## Y2Ir4SnGe3 (space group P-4m2)
DFT-r2SCAN results
average QTAIM atomic volume of Y: 15.2 Å^3
average QTAIM atomic volume of Ir: 23.0 Å^3
average QTAIM atomic volume of Sn: 17.2 Å^3
average QTAIM atomic volume of Ge: 14.9 Å^3

## C12H15NO4 (space group P-1)
r2SCAN+rVV10 results
stiffness coefficient c45: -0.4 GPa
stiffness coefficient c46: -0.9 GPa
stiffness coefficient c56: 0.5 GPa

## Tl3LaY2S6 (space group C2/m)
r2SCAN with spin–orbit coupling results
SOC-induced valence-band spin splitting: 0.00 meV
k-linear spin-splitting coefficient of the valence band: 0.00 eV Å
conduction band spin-splitting energy: 0.00 meV
conduction band spin splitting parameter αc: 0.00 eV Å

## Cs2KTl3F6 (space group C2/m)
r2SCAN shifted to the HSE06 gap results
direct absorption edge (α = 1 μm⁻¹): 4.61 eV
computed absorption edge offset above Eg: 0.03 eV
direct absorption edge (α = 10 μm⁻¹): 4.95 eV
direct-transition absorption coefficient α(589 nm): 0.00 per μm
photovoltaic efficiency limit of a 0.5 μm film from direct optical transitions: 0.0 %